Computed values

clean Ir(111), surface Ir atom (bonded to 9 Ir, and to 2 C of the adsorbate; 0.1 Å above the adsorbate-free surface's top heavy atom; one of 2 alike) beside intact adsorbed aniline, coverage 0.98 per nm² by PBEsol ΔSCF on r2SCAN+rVV10 geometries (remark: its lab check passed, but had no case like this) => Ir 4f7/2 core-level binding energy relative to E$_F$ (calibrated against one experimental peak) 60.65 eV, binding energy offset of the iridium 4f7/2 photoemission peak from the substrate's own peak -0.16 eV